Computed values

PBE0 predicts that chalcopyrite-type CuPN2 has a calculated max. energy gap near E_F of 4.041 eV and a calculated gap between the highest occupied and lowest unoccupied levels of 4.041 eV. optB88-vdW gives SrBa2S3 [P-3m1] a calculated max. energy gap near E_F of 2.352 eV and a calculated gap between the highest occupied and lowest unoccupied levels of 2.352 eV. HSE06 predicts that neutral La_i in La2OS2 [Ibam] (30-atom cell) has a calculated max. energy gap near E_F of 1.740 eV and a calculated gap between the highest occupied and lowest unoccupied levels of 0.000 eV. GW (G0W0 from HSE06) gives neutral Cd_Ba in CdBa2H6 [I4/mmm] (36-atom cell) a calculated max. energy gap near E_F of 2.543 eV and a calculated gap between the highest occupied and lowest unoccupied levels of 2.543 eV. HSE06 predicts that Ag_Zn (site 4 of 6) in Zn3MgS2Se2 [P3m1] (1 in 18) has a calculated max. energy gap near E_F of 2.200 eV and a calculated gap between the highest occupied and lowest unoccupied levels of 0.000 eV. TM gives O_Cl (6-fold site) in Tl5Cl3Br2 [C2/m] (16.7% O) a calculated max. energy gap near E_F of 1.557 eV and a calculated gap between the highest occupied and lowest unoccupied levels of 0.356 eV. r2SCAN predicts that HgCd4S3Se2 [Cm] has a calculated max. energy gap near E_F of 0.699 eV and a calculated gap between the highest occupied and lowest unoccupied levels of 0.699 eV. B3LYP predicts that I_Cl (next to 1 Au) in AuAgCs2Cl6 [I4/mmm] (1 in 18) has a calculated max. energy gap near E_F of 1.590 eV and a calculated gap between the highest occupied and lowest unoccupied levels of 1.508 eV. HSE06 predicts that neutral V_Y in InScYN3 [P2/m] (24-atom cell) (remark: doubtful: the run may have ended in a false, metastable or unconverged electronic or spin state) has a calculated max. energy gap near E_F of 1.548 eV, a total spin moment m_s of the cell of 1 Bohr magnetons and a largest local spin magnetic moment μ_spin of 0.441 Bohr magnetons. PBEsol predicts that neutral V_Se in Zn3BeSeTe3 [Cm] (32-atom cell) has a calculated max. energy gap near E_F of 1.170 eV and a calculated gap between the highest occupied and lowest unoccupied levels of 1.170 eV. PBEsol predicts that CuAsO4 [I-4] has a calculated max. energy gap near E_F of 2.295 eV and a calculated gap between the highest occupied and lowest unoccupied levels of 0.707 eV. r2SCAN predicts that Se substituting for As (next to 2 Al and 2 B) in Al2BAs3 [Imm2] (1 in 27) has a calculated max. energy gap near E_F of 0.692 eV and a calculated gap between the highest occupied and lowest unoccupied levels of 0.066 eV.